First-principles data

At the r²SCAN level, rhombohedral B12Br9H3K2 [R3, #146] shows a D_calc of 2.64 g/cm3, a signed distance to the hull of all other phases (positive above) of -11 meV/atom and an E_coh of 4.34 eV atom⁻¹.
At the r²SCAN level, hexagonal CNb2Si3Zr3 [P6_3/mcm, #193] shows a magnetization M of 0.00 μ_B/atom.
At the HSE06 level, SbPO4 [Cm] shows a heat of formation of -1.93 eV atom⁻¹.
At the r²SCAN level, cubic NbW3 [Fm-3m, #225] shows a D_calc of 16.40 g/cm3, a signed distance to the hull of all other phases (positive above) of -7 meV/atom, an E_coh of 7.65 eV atom⁻¹ and a DOS(EF) of 0.42 per eV per atom.